Calculated properties

According to PBE0-D3(BJ), the gas-phase reaction Cu(nacnac)(PEt3) → Cu(nacnac) + PEt3 (nacnac: N,N'-dimethyl-2,4-pentanediiminato) has an initial-state Cu-P bond length for the ligand that is lost of 2.140 angstrom, a total Wiberg-Mayer bond order to the dissociating ligand of 0.50, a relaxed force constant of the bond that breaks of 160 N/m, a q_Bader(LG), reactant (LG = leaving group) of 0.16 e and a De (frozen fragment geometries) of 196 kJ/mol.